DFT results

HLE17 run on Ga₂Au₂Se₃S (space group Pm), on the lattice of Au2Al2Se3S finished: computed smallest direct gap = 2.039 eV
HSE06 hybrid DFT run on W₂InCsO₈ (space group P-3m1), -1% biaxial strain in the (10-10) plane finished: computed smallest direct gap = 6.349 eV
HSE06 hybrid DFT run on ZnCdMgS₃ (space group Cm) finished: computed smallest direct gap = 3.110 eV, hole mass (harmonic mean over directions) = 0.555 m_e
HSE06 hybrid DFT run on Ga₆PAs₅ (space group C222), on the lattice of Al6PAs5 finished: computed smallest direct gap = 1.525 eV
HSE06 hybrid DFT run on BiRuNb (space group F-43m) finished: computed smallest direct gap = 2.232 eV
HSE06 hybrid DFT run on Be3ZnS3Se (space group P3m1) finished: computed smallest direct gap = 4.506 eV
MGGAC run on Sr₃BaS₄ (space group P4/mmm) finished: computed smallest direct gap = 3.110 eV
r²SCAN0 run on galena (lead sulphide) (space group Fm-3m), -2% biaxial strain in the (111) plane finished: computed smallest direct gap = 1.504 eV, energy relative to the unstrained cell = 6.725 meV/atom, mean in-plane stress, positive in tension = -2.520 GPa [measured: unstrained PbS (rocksalt, Fm-3m): smallest direct gap = 0.41 eV (300 K)]
HSE06 hybrid DFT run on Al₂Ga₃YN₆ (space group P-4m2), on the lattice of ScGa3Al2N6 finished: computed smallest direct gap = 3.082 eV
PBE0 run on chalcopyrite silver aluminum disulfide finished: computed smallest direct gap = 3.850 eV [measured: band gap = 3.13 eV (chalcopyrite)]
sX-LDA run on Sc₂Si₄O₁₁ (space group P-1) finished: computed smallest direct gap = 5.783 eV
TASK run on Pb₂Cd₂SeTe₃ (space group P3m1), on the lattice of Cd2Hg2SeTe3 finished: computed smallest direct gap = 2.125 eV